First-principles data

Formula; Space group; System; Functional; Remark; Result
rhombohedral PtNi₂Cu₄; R3m, rhombohedral; +2% [0001] uniaxial strain, lateral dimensions fixed; DFT (PBE); -; "density of states within about 0.2 eV of the Fermi level 0.677 states/eV per atom; energy relative to the unstrained cell 3.984 meV/atom; uniaxial stress, positive in tension 5.288 GPa"
rhombohedral NbTaCSi; R3m, rhombohedral; -; PW91; -; "density of states within about 0.2 eV of the Fermi level 0.682 states/eV per atom; mean Fermi velocity 4.907 10⁵ m/s"
TiSe₂; -; 2D slab; r2SCAN meta-GGA; -; density of states within about 0.2 eV of the Fermi level 0.262 states/eV per atom
orthorhombic MoFe₂B₄; Immm, orthorhombic; +1.5% [001] uniaxial strain, lateral dimensions fixed; LDA (VWN); -; "density of states within about 0.2 eV of the Fermi level 0.579 states/eV per atom; spin polarisation near the Fermi level -59.44 %; largest spin moment on one atom 0.689 μB"
tetragonal Sr₂AlBiO₆; P4/mmm, tetragonal; keeping the Sr₂AlTaO₆ lattice; SCAN; -; density of states within about 0.2 eV of the Fermi level 0.017 states/eV per atom
orthorhombic Ti₂WAl₅; Pmm2, orthorhombic; -; DFT-LDA; -; density of states within about 0.2 eV of the Fermi level 0.583 states/eV per atom
trigonal WHfS₃Te; P3m1, trigonal; under an applied pressure of 0.5 GPa; AM05; -; density of states within about 0.2 eV of the Fermi level 0.400 states/eV per atom
trigonal In₂Al₂N₃Sb; P3m1, trigonal; -3% (0001) biaxial strain, out-of-plane dimension fixed; optB88-vdW; -; density of states within about 0.2 eV of the Fermi level 0.126 states/eV per atom
trigonal GePbCSn; P3m1, trigonal; ε_biax = +3% in the (0001) plane; r2SCAN meta-GGA; -; density of states within about 0.2 eV of the Fermi level 0.182 states/eV per atom
rhombohedral Zr₃Mo₂N₅; R3̄m, rhombohedral; under an applied pressure of 6 GPa; WC; -; density of states within about 0.2 eV of the Fermi level 0.478 states/eV per atom
monoclinic SnCu₃O₄; P2/m, monoclinic; under an applied pressure of 1.5 GPa; WC; -; "density of states within about 0.2 eV of the Fermi level 0.394 states/eV per atom; spin polarisation near the Fermi level -65.28 %; largest spin moment on one atom 0.505 μB"
cubic Mn₅Co₃; Im3̄m, cubic; -; DFT-LDA; doubtful; "density of states within about 0.2 eV of the Fermi level 1.020 states/eV per atom; spin polarisation near the Fermi level 62.24 %; largest spin moment on one atom 2.470 μB"